Simulation summary

K2PbF4 (Pbam) by r2SCAN -> n-type DOS effective mass 1.7 m_0, effective density of states in the conduction band at 300 K 5.5e+19 cm⁻³, splitting between the lowest and second-lowest conduction bands 0.00 eV, hole effective mass mh* 4.7 m_0, mdh* 9.9 m_0, valence-band effective DOS at 300 K 7.9e+20 cm⁻³
La4RhZn (F-43m) by r2SCAN -> dNN(La–Rh) 2.91 Å, nearest-neighbour Zn–Zn distance 2.99 Å, dNN(La–Zn) 3.49 Å
LaMgPdZn2 (Imm2) by r2SCAN -> electron occupation of the 3d subshell per zinc atom 10, centroid of the occupied Zn 3d PDOS (EF = 0) -7.39 eV
BaSrCa2Pd (P4/mmm) by r2SCAN -> local magnetic moment on Ba 0.15 Bohr magnetons, local magnetic moment on Pd 0.07 Bohr magnetons